* In₂AlP₃ (space group Cmc2₁): HSE12s calculated minimum vertical band gap 2.103 eV
* Ta₂MoN₃ (space group Pmc2₁), neutral vacancy on the nitrogen sublattice (next to 5 Ta), 24-atom cell: OFR2 electronic density of states near the Fermi level (within about 0.4 eV) 0.508 states/eV per atom
* (100) Sr₂CdPAs surface (space group Cmc2₁), 8.7 Å film: PBEsol E_vac − E_VBM 3.67 eV
* V₂CS₂ (space group P3̄m1), neutral vacancy on the carbon sublattice, 35-atom cell: r2SCAN electronic density of states near the Fermi level (within about 0.4 eV) 0.456 states/eV per atom
* Ca₂ZrO₄ (space group Pbam), substitutional hydrogen impurity at the oxygen site (5-fold site), 1 in 16: PBEsol (remark: doubtful) net spin magnetic moment per cell 0.385 Bohr magnetons, largest atomic spin magnetic moment 0.058 Bohr magnetons
* Ag₃Cu, (0001)-cut slab, about 9 Å thick, with Mg for the outermost Ag: PBEsol average nearest-neighbor distance 2.742 Å, separation of the outermost nuclei along the surface normal 7.081 Å, nearest-neighbour separation between a substitutional atom and the host film 2.803 Å
* (110) AuAlS₂ surface (space group P2/c), 6.3 Å film: HISS conduction band minimum below the vacuum level 3.63 eV
* AlPTe₂Se₂ (space group P1): WC (remark: doubtful: it relaxed to a cell whose proportions differ from the given one's by over 8%) CBM effective mass 0.59 m_e
* Co₃Al₄ (space group C2/m): r2SCAN mean atomic volume 12.6 Å3/atom
* (100) Pu₂Pd₂In surface (space group P4/mbm), 11.1 Å film: LDA (remark: not the ground state; doubtful: it includes the strain energy of another functional's geometry) surface energy γ 1.56 J m⁻²
* Pd₅CdP (space group P4/mmm), substitutional sulfur impurity at the phosphorus site, 1 in 4: r2SCAN+SOC electronic density of states near the Fermi level (within about 0.4 eV) 0.339 states/eV per atom
* Ta₄Mo₂RuCo (space group R3̄m): r2SCAN lattice parameter a 4.477 Å, cell length c 21.94 Å
* Ru₂CuO₆ (space group P4₂/mnm), neutral antisite copper on the ruthenium sublattice, 36-atom cell, from the pure elements: PET-OMAD-S (machine-learned potential) formation enthalpy 2.54 eV
* Ta₃W₂Mo (space group Cmmm): AM05 (remark: doubtful: it includes the strain energy of another functional's geometry) formation energy from the elements -0.13 eV/atom
* Li₄Pt₃Si (space group R32), substitutional aluminum impurity at the silicon site, 1 in 4: rMGGAC electronic density of states near the Fermi level (within about 0.4 eV) 0.251 states/eV per atom
* Mn (manganese) (space group P6₃/mmc), (0001) facet, 9.9 Å film: r2SCAN electronic density of states near the Fermi level (within about 0.2 eV) 0.963 states/eV per atom